compound; space group; functional; θD from elastic constants [K]
PdAg; P-6m2, #187; DFT-PBEsol; 291.7
Zn5SeTe4; I-4m2, #119; DFT-PBEsol; 232.1
Na2HgSnCl6; R3, #146; DFT-PBEsol; 161.8
YNbO4; I41/amd, #141; MACE-MPA-0 (machine-learned potential); 337.4